Simulation summary

Compound, Symmetry, Case, Method, Remark, "Vertical PL energy, conduction band electron captured by the defect at q = +1 [eV]"
monoclinic HfO2, P21/c, "Ba on Hf's site, net spin 1 μB at charge +1 and 0 μB at charge 0", HSE06, such energies were too low in their lab check, 3.56